RbAu(SO4)2 (P-1, triclinic) by r2SCAN -> magnitude of the Au quadrupole coupling constant 102 MHz, highest Au NQR frequency 52.2 MHz
K2CdPb (Cmcm, orthorhombic) by r2SCAN+SOC (remark: The undoped crystal's own electrons and holes change the coefficient by 10 μV/K or more up to 10¹⁸ per cm³ at 300 K, up to 10¹⁹ at 600 K and up to 10²⁰ at 900 K, and the second set's often at heavier doping and lower temperature too. Those values hang on the gap, and on giving electrons and holes the same relaxation time. r2SCAN usually makes a gap too narrow. HSE06 gives these bands a gap of 0.36 eV) -> intrinsic thermopower at 300 K -57 μV/K
Ba10TiRu4O20 (Fmm2) by r2SCAN -> √⟨u²⟩ per Cartesian component for Ba at 0 K 0.035 Å, √⟨u²⟩ per Cartesian component for Ti at 0 K 0.039 Å, √⟨u²⟩ per Cartesian component for Ru at 0 K 0.030 Å, √⟨u²⟩ per Cartesian component for O at 0 K 0.060 Å
MgTi2Co2 (P4/mbm) by r2SCAN (remark: The state that began with all its spins parallel has lost its moments, and lies 5.1 meV per spin above this order in r2SCAN, which is far less than parallel spins do in the model. So its spins don't follow the model, and none of these values can be relied on) -> mean spins by Hirshfeld partitioning (Co) 0.67 μB
Ga5P3Se3 (Pmm2), Mn on Ga's site, site 2g at 0 0.34 0.01, in the growth that favours it most by r2SCAN with HSE06 band edges -> E_f(q = 0, E_F = E_VBM) 0.71 eV, E_f(q = -1, E_F = E_VBM) 1.23 eV
tellurantimony (antimony telluride), n-type carriers by r2SCAN+SOC (remark: The undoped crystal's own electrons and holes change the coefficient by 10 μV/K or more up to 10¹⁸ per cm³ at 300 K, up to 10¹⁹ at 600 K and up to 10²⁰ at 900 K, and the second set's often at heavier doping and lower temperature too. Those values, of which some even have their sign reversed, hang on the gap, and on giving electrons and holes the same relaxation time. r2SCAN usually makes a gap too narrow. HSE06 gives these bands a gap of 0.04 eV) -> (PF/τ)_max (300 K, abs(S) ≥ 100 μV/K) 6.0 ×10¹⁰ W/(m K² s)
Ba2LaTaO6 (P21/c), La on Ta's site by r2SCAN with HSE06 band edges (remark: further charges may be stable) -> E_ZPL (electron capture, initial charge 0) 3.68 eV
Hf6Fe5Ir (Cmmm, orthorhombic), Mössbauer signal from 193Ir nuclei by r2SCAN -> quadrupole splitting (QS) at the Ir site -1.13 mm/s, zz component of the Ir electric-field-gradient tensor in its principal axis system -7.24 ×10²¹ V/m², asymmetry parameter η of the Ir EFG tensor 0.25
Rb3Bi2UTe6 (C2/m, monoclinic) by r2SCAN+rVV10 shifted to the HSE06 gap -> photon energy hν at the 10 per micron onset of direct absorption 3.29 eV
kieserite (MgSO4·H2O), H vacancy (V_H) by HSE06 -> E(+/0) - E_VBM 0.87 eV, E_CBM - E(+/0) 6.80 eV, E(0/-) - E_VBM 1.70 eV, E_CBM - E(0/-) 5.97 eV
ReIr3 (P63/mmc) by r2SCAN -> magnitude of the Ir quadrupole coupling constant 42.3 MHz, highest Ir NQR frequency 21.6 MHz
I-42d AgInSe2(101) on I-42d ZnSnAs2(101), fit 2 by r2SCAN+rVV10 with dielectric-dependent hybrid r2SCAN band edges (remark: this method missed its lab check) -> VBO (AgInSe2 relative to ZnSnAs2) -0.49 eV, CBO (AgInSe2 relative to ZnSnAs2) -0.07 eV
Ca3Si2O7 (P21/c), holes by HSE06+SOC -> largest ratio of power factor to scattering time at 900 K 9.4 ×10¹⁰ W/(m K² s)
Ba6SnNb4O18 (R-3m, rhombohedral), Al incorporated on the Sn sublattice (Al_Sn), defect formation energy minimized over growth conditions by r2SCAN with HSE06 band edges -> E_f(q = -1, E_F = E_VBM) 2.76 eV
IrF4 (Cmce) by r2SCAN+rVV10 -> zz component of the Ir electric-field-gradient tensor in its principal axis system 40.3 ×10²¹ V/m², asymmetry parameter η of the Ir EFG tensor 0.49, magnitude of the Ir quadrupole coupling constant 794 MHz, highest Ir NQR frequency 413 MHz
Sr2Ag2Au4Al (I4/mmm), 197Au Mössbauer spectrum by r2SCAN -> quadrupole splitting (QS) at the Au site -1.80 mm/s, zz component of the Au electric-field-gradient tensor in its principal axis system -17.0 ×10²¹ V/m², asymmetry parameter η of the Au EFG tensor 0.04
RbY6C2Br12 (P-1, triclinic) by r2SCAN+rVV10 -> 4p-projected electron count per Rb site in the occupied bands 6.0, centre of gravity of the occupied Rb 4p states with respect to the top of the valence band -12.43 eV, 4d-projected electron count per Y site in the occupied bands 1.9, 2p-projected electron count per C site in the occupied bands 3.2, 4p-projected electron count per Br site in the occupied bands 5.4, centre of gravity of the occupied Br 4p states with respect to the top of the valence band -4.37 eV
Hf3GeO8 (I-42m, tetragonal), Hf-on-Ge antisite (Hf_Ge) by r2SCAN with HSE06 band edges (remark: further charges may be stable) -> E(2+/0) - E_VBM 0.56 eV, E_CBM - E(2+/0) 5.82 eV
tetragonal BaTiO3 (P4mm), on the r2SCAN structure by G0W0 from PBE -> calculated bandgap energy 3.4 eV [expt.: band gap = 3.3 eV (tetragonal)]
Ba4Os6O18Cl (I23, cubic) by r2SCAN -> magnitude of the Os quadrupole coupling constant 228 MHz, highest Os NQR frequency 114 MHz
La5InGe2 (I4/mcm, tetragonal) by r2SCAN -> magnitude of the Ge quadrupole coupling constant 23.0 MHz, highest Ge NQR frequency 3.57 MHz
lithium guanidinate (CH4LiN3) (P21/c, monoclinic), 300 K by r2SCAN+rVV10 -> κ_L along a 3.1 W m-1 K-1, lattice thermal conductivity κ_l in the c direction 4.7 W m-1 K-1
Mn0.25Fe0.75SiO3 (P21/c, monoclinic), substitutionally disordered alloy by r2SCAN+U -> total spin moment per atom 0.00 μB/atom
Ni2Si (100)/K3AuO (100) by r2SCAN+rVV10 -> shortest film–substrate distance 1.67 Å, interface dipole potential 2.87 eV
CaYAg (I4mm, tetragonal) by r2SCAN -> volume 29 Å^3/atom
aluminum vanadate (AlVO4) (P-1, triclinic), vanadium-on-Al antisite, 2i site at (0.25, 0.8, 0.09) by r2SCAN with HSE06 band edges -> E(2+/+) - E_VBM 1.57 eV, E_CBM - E(2+/+) 3.15 eV, E(+/0) - E_VBM 2.56 eV, E_CBM - E(+/0) 2.16 eV, E(0/-) - E_VBM 3.66 eV, E_CBM - E(0/-) 1.06 eV
inverse spinel magnesium gallate (Imma, orthorhombic), Ga-on-Mg antisite (Ga_Mg), defect formation energy minimized over growth conditions by r2SCAN with HSE06 band edges (remark: further charges may be stable) -> E_f(q = 0, E_F = E_VBM) 0.64 eV
Ir2HfGa (P4/mmm, tetragonal) by r2SCAN -> zz component of the Ir electric-field-gradient tensor in its principal axis system 17.3 ×10²¹ V/m², asymmetry parameter η of the Ir EFG tensor 0.84, magnitude of the Ir quadrupole coupling constant 342 MHz, highest Ir NQR frequency 190 MHz, zz component of the Hf electric-field-gradient tensor in its principal axis system -14.6 ×10²¹ V/m²
Ag (100)/single-layer WS2 junction by r2SCAN+rVV10 -> change in E_vac after adding the 2D layer 0.116 eV
SrLaAuSe3 (Pnma, orthorhombic) by r2SCAN+rVV10 -> asymmetry parameter η of the La EFG tensor 0.10
Nb5Ir4Zn (P4/mmm, tetragonal) by r2SCAN -> ΔE_hull 61 meV/atom
MnFe4B2P (I4/mcm) by r2SCAN+SOC -> Mn orbital moment for magnetization along the c axis 0.020 μ_B, Fe orbital moment for magnetization along the c axis 0.043 μ_B, B orbital moment for magnetization along the c axis -0.001 μ_B, P orbital moment for magnetization along the c axis -0.003 μ_B, orbital magnetic moment of manganese with spins along the a axis 0.015 μ_B, orbital magnetic moment of iron with spins along the a axis 0.039 μ_B